Simulation summary

DFT (LDA) predicts that Nb4Ru (space group I4/m) has an electronic density of states near the Fermi level (within about 0.2 eV) of 0.678 states/eV per atom.

DFT-r2SCAN gives W4NiGaC2 (space group P-6m2) (remark: doubtful: the average over energy may be far from the value at the Fermi level itself, and can even change the other way) an electronic density of states near the Fermi level (within about 0.2 eV) of 0.636 states/eV per atom.

DFT-r2SCAN predicts that Ti3Si (space group I4/mmm) has an electronic density of states near the Fermi level (within about 0.2 eV) of 0.803 states/eV per atom, a ⟨vF⟩ of 2.835 10⁵ m/s, a direction-averaged ωp of 3.689 eV, an ωp (basal plane) of 3.933 eV, an intraband plasma frequency ωp (E ∥ c) of 3.144 eV and a direction-averaged resistivity scaling figure of merit (ρ0λ) of 12.87 10⁻¹⁶ Ω m².

r2SCAN-L predicts that TaAgNiCu (space group I-4m2) (using the TaRhNiCu cell parameters) has an electronic density of states near the Fermi level (within about 0.2 eV) of 0.837 states/eV per atom, a ⟨vF⟩ of 2.152 10⁵ m/s, a spin polarisation near the Fermi level of -8.65 % and a max. atomic spin moment ms of 0.150 μB.